Calculated properties

When Al8P3As2Sb3 [P3m1] is calculated with PBE, the volume is 24.8 A^3/atom. We ran GFN1-xTB (tight binding) on GaAlAs2 [P3m1] (ε_biax = -2% in the (0001) plane) and found that its volume is 22.1 A^3/atom.